1. hydroxylated HfO2 (monoclinic) (-111), 2.3 terminal + 2.3 bridging OH/nm^2, reaction O-Hf(C5H5)(NMe2)2* + O3 → O-Hf(C5H5)(NMe2)(NMeCH2-OOOH)* (oxidant's insertion; following O-H* + HfCp(NMe2)3 → O-Hf(C5H5)(NMe2)2* + HNMe2; the grafted Hf is bonded to two O of the surface), 1.31 nm² surface cell: transition-state theory on r2SCAN+rVV10 (remark: not checked against measurements; a barrierless path may exist; a higher saddle may lie on the way; one determinant describes ozone poorly) log10 of the rate of crossing the barrier in s⁻¹ (from the gas at 1 Torr, per free site, 400 °C) 3.9
2. Si(110), with one H on each top Si atom, etch step (*Si)(*SiH)2Si(OH) + H2O(g) → (*SiH)2Si(OH)2 + *SiH (H2O breaking the Si-Si back bond), 1.25 nm² cell: transition-state theory on HSE06-D3(BJ)//r2SCAN+rVV10 with a CCSD(T) cluster correction (remark: r2SCAN+rVV10 missed its lab check on barriers) log10 of the rate of crossing the barrier in s⁻¹ (from the gas at 1 Torr, per free site, 25 °C) -19.4, log10 of the rate of crossing the barrier in s⁻¹ (from the gas at 1 Torr, per free site, 250 °C) -10.0, log10 of the rate of crossing the barrier in s⁻¹ (from the gas at 1 Torr, per free site, 600 °C) -4.8, log10 of the rate constant of crossing the barrier in s⁻¹ (from the adsorbed state, 25 °C) -14.4, log10 of the rate constant of crossing the barrier in s⁻¹ (from the adsorbed state, 250 °C) -3.1, log10 of the rate constant of crossing the barrier in s⁻¹ (from the adsorbed state, 600 °C) 2.9